{"compound": "tungsten on the silicon site near the Si4O5N2/silicon(001) interface", "system": "1.4 Å into the amorphous Si4O5N2 from interface 2, at a site bonded to 1 N + 3 O", "method": "r²SCAN", "remark": "one site in one model; one charge is only metastable; includes a wider rearrangement of the stack; the same calculation in HSE06 missed its lab check", "trap energy E_T − E_V for the +2/+1 transition, referenced to the Si valence band [eV]": -0.68}
{"compound": "H-decorated P_Si near the (001) Si–HfO2 interface", "system": "0.4 Å into the Si from interface 1, the upper (001) face of Si against HfO2", "method": "HSE06", "remark": "one site in one model; a metastable level; the passivant doesn't stay bonded at the defect; includes a wider rearrangement of the stack; this method missed its lab check", "trap energy E_T − E_V for the +2/+1 transition, referenced to the Si valence band [eV]": 1.10}
{"compound": "N on Si's site near the interface of SiO2 on Si(001) (model 2)", "system": "8.3 Å into the Si from interface 1", "method": "HSE06", "remark": "one site in one model; this method missed its lab check", "trap energy E_T − E_V for the +1/0 transition, referenced to the Si valence band [eV]": 0.38, "trap energy E_T − E_V for the 0/-1 transition, referenced to the Si valence band [eV]": 0.89}
{"compound": "V_N + Cl near the Si3N4/Si(001) interface", "system": "0.1 Å into the Si from interface 1", "method": "r²SCAN", "remark": "one site in one model; one charge is only metastable; the defect moves or rebonds away from this site; includes a wider rearrangement of the stack; the same calculation in HSE06 missed its lab check", "trap energy E_T − E_V for the +2/0 transition, referenced to the Si valence band [eV]": -0.14, "trap energy E_T − E_V for the +1/0 transition, referenced to the Si valence band [eV]": -0.21, "trap energy E_T − E_V for the 0/-1 transition, referenced to the Si valence band [eV]": 1.72, "trap energy E_T − E_V for the 0/-2 transition, referenced to the Si valence band [eV]": 1.45}
{"compound": "interstitial Si near the interface of HfO2/SiO2 on Si(001)", "system": "1.3 Å into the amorphous HfO2 from interface 2, the first interface of SiO2 with HfO2, bonded to 1 Hf + 3 O at charge +2, bonded to 3 O + 1 Si at charge 0", "method": "r²SCAN", "remark": "one site in one model; the glass itself may hold the carrier; includes a wider rearrangement of the stack; its depth differs with its charge; the same calculation in HSE06 missed its lab check", "trap energy E_T − E_V for the +2/+1 transition, referenced to the Si valence band [eV]": 0.67}
{"compound": "an O vacancy near the interface of Hf0.5Zr0.5O2/SiO2 on Si(001)", "system": "0.1 Å into the amorphous Hf0.5Zr0.5O2 from interface 2, the first interface of SiO2 with Hf0.5Zr0.5O2", "method": "r²SCAN", "remark": "one site in one model; the defect moves or rebonds away from this site; includes a wider rearrangement of the stack; a lower state of another sort isn't counted; a lower structure may be missing; the same calculation in HSE06 missed its lab check", "trap energy E_T − E_V for the +2/0 transition, referenced to the Si valence band [eV]": 0.42}
{"compound": "a Si vacancy near the interface of Si2N2O on Si(001)", "system": "7.8 Å into the Si from interface 1, at a site bonded to 4 Si", "method": "HISS", "remark": "one site in one model; a nearby site is lower; a lower state of another sort isn't counted; the same calculation in HSE06 missed its lab check", "trap energy E_T − E_V for the +2/+1 transition, referenced to the Si valence band [eV]": 0.01, "trap energy E_T − E_V for the +1/0 transition, referenced to the Si valence band [eV]": 0.37, "trap energy E_T − E_V for the 0/-1 transition, referenced to the Si valence band [eV]": 0.92, "trap energy E_T − E_V for the -1/-2 transition, referenced to the Si valence band [eV]": 1.35}